* half-Heusler PtTiGe [F-43m], Mo substitutional on Ge (MoGe), x_Mo = 25%: WC (remark: doubtful: the moment doesn't fit the electron count, so bands are partly filled on this k-mesh) calculated energy gap between occupied and unoccupied states 0.000 eV
* In3PAs2 [P3m1]: SCAN+rVV10 calculated energy gap between occupied and unoccupied states 0.153 eV
* BaSr2O [Fd-3m], neutral O interstitial, 32-atom cell: r²SCAN+rVV10 (remark: doubtful: the moment doesn't fit the electron count, so bands are partly filled on this k-mesh) calculated energy gap between occupied and unoccupied states 0.000 eV
* NiCrF6 [R-3]: N12-SX calculated energy gap between occupied and unoccupied states 2.555 eV, maximum spin magnetic moment on a single atom 1.776 Bohr magnetons
* 15R-SiC [R3m], Ir substituting for Si (site 2 of 5), 1 in 20: PBEsol calculated energy gap between occupied and unoccupied states 0.000 eV
* beta-GaS [P63/mmc], Ge substituting for S, 1 in 16: DD-RSH-CAM calculated energy gap between occupied and unoccupied states 0.997 eV
* Ga4In2AsSb5 [P3m1], Sn substitutional on Sb (SnSb) (site 3 of 5), on 1 of 15 sublattice sites: BEEF-vdW (remark: doubtful: the moment doesn't fit the electron count, so bands are partly filled on this k-mesh) calculated energy gap between occupied and unoccupied states 0.000 eV
* ordered MoS1.5Te0.5 [Pmm2], neutral Mo vacancy (VMo) (site 1 of 4), 24-atom simulation cell: LDA calculated energy gap between occupied and unoccupied states 0.000 eV
* In5AlP4Sb2 [Pmm2], neutral P-on-In antisite (next to 2 P and 2 Sb), 24-atom cell: r2SCAN calculated energy gap between occupied and unoccupied states 0.200 eV, calculated maximum bandgap in the neighbourhood of the Fermi energy 0.202 eV
* β-lead dioxide, H substitutional on O (HO), on 1 of 16 sublattice sites: LDA calculated energy gap between occupied and unoccupied states 0.000 eV
* SnGeSi [I-4m2], C substitutional on Ge (CGe), x_C = 25%: r2SCAN calculated energy gap between occupied and unoccupied states 0.000 eV
* copper(II) tantalate [Immm], Al substitutional on Cu (AlCu) (site 2 of 2), on 1 of 4 sublattice sites: LC-ωPBE calculated energy gap between occupied and unoccupied states 4.917 eV, net μ_spin per cell 2 Bohr magnetons, maximum spin magnetic moment on a single atom 0.756 Bohr magnetons
* Al2Ga5As4Sb3 [Cm], Te substitutional on As (TeAs) (site 4 of 4), on 1 of 12 sublattice sites: HSE06 calculated energy gap between occupied and unoccupied states 0.000 eV
* PtInAgO4 [Imma], Pb substitutional on In (PbIn), on 1 of 4 sublattice sites: LDA calculated energy gap between occupied and unoccupied states 0.000 eV
* M-yttrium tantalate [C2/c], Li substitutional on Ta (LiTa), on 1 of 8 sublattice sites: DD-PBE0 calculated energy gap between occupied and unoccupied states 3.055 eV, net μ_spin per cell 4 Bohr magnetons, maximum spin magnetic moment on a single atom 0.721 Bohr magnetons
* VZrO4 [P2/c], neutral Cu interstitial (Cu(i)), 24-atom simulation cell: HSE06 calculated energy gap between occupied and unoccupied states 1.500 eV, net μ_spin per cell 5 Bohr magnetons, maximum spin magnetic moment on a single atom 1.788 Bohr magnetons
* Sn3GeSi6 [Cm], neutral Si vacancy (site 6 of 6), 30-atom cell: HSE06 calculated energy gap between occupied and unoccupied states 0.000 eV
* AlIn5PSb5 [P1]: LDA calculated energy gap between occupied and unoccupied states 0.016 eV
* SnCuSbSe3 [P21/m], neutral Sb-on-Se antisite (SbSe) (next to 3 Cu), 24-atom simulation cell: SCAN+rVV10 calculated energy gap between occupied and unoccupied states 0.000 eV
* PtSSe [C2/m], Bi substitutional on Se (BiSe) (site 1 of 2), on 1 of 8 sublattice sites: HSE06+D3(BJ) calculated energy gap between occupied and unoccupied states 0.000 eV
* Ga6In6PN9As2 [Pm], small pair separation: HSE06 calculated energy gap between occupied and unoccupied states 0.000 eV
* triclinic bismuth niobate, Gd substitutional on Nb (GdNb) (site 2 of 2), on 1 of 4 sublattice sites: HSE06 calculated energy gap between occupied and unoccupied states 2.614 eV, net μ_spin per cell 7 Bohr magnetons, maximum spin magnetic moment on a single atom 6.841 Bohr magnetons
* TaRhCuGa [F-43m], neutral Ga-on-Cu antisite, 32-atom cell: HSE06 calculated energy gap between occupied and unoccupied states 0.000 eV
* ordered Cd0.5Zn0.5Te [Cm], Al substitutional on Zn (AlZn) (site 3 of 4), on 1 of 12 sublattice sites: r2SCAN calculated energy gap between occupied and unoccupied states 0.000 eV